MACE-MPA-0 (machine-learned potential) run on Ir₂CoAl (P3m1) (remark: without LO-TO splitting) finished: ω_max(Γ) = 306 cm⁻¹
r²SCAN+D3(BJ) run on Nb₅IrRh₄ (P4/mmm), (101) surface plane, slab thickness = 11.2 Å finished: electronic density of states near the Fermi level (within about 0.2 eV) = 0.785 states/eV per atom
HSE06 hybrid DFT run on DyNi₂Ge₂ (I4/mmm), Si incorporated on the Ge sublattice (Si_Ge), 25% Si doping finished: electronic density of states near the Fermi level (within about 0.4 eV) = 0.435 states/eV per atom, electron spin polarization in an energy window around EF = -5.71 %, net spin magnetic moment per cell = 10.25 μB, largest on-site spin moment = 5.064 μB
MACE-MPA-0 (machine-learned potential) run on Cd₂GeAs₄ (Pnma), Li incorporated on the As sublattice (Li_As) (4-fold site), substituted fraction x = 1/16 finished: substitution energy = 0.40 eV
HSE06 hybrid DFT run on RbScGeBr6 (P312), (11-20) surface, 10.5 Å film finished: IP = 6.81 eV
HSE06 hybrid DFT run on WTi₂VC₄ (R3̄m) finished: electronic density of states near the Fermi level (within about 0.4 eV) = 0.293 states/eV per atom
optB86b-vdW run on ordered Ta₁.₅Nb₀.₅Ru (Amm2) finished: formation energy from the elements = -0.25 eV per atom
DFT (PBEsol) run on Ti3Ir2In3 (P-62m) finished: formation energy from the elements = -0.54 eV per atom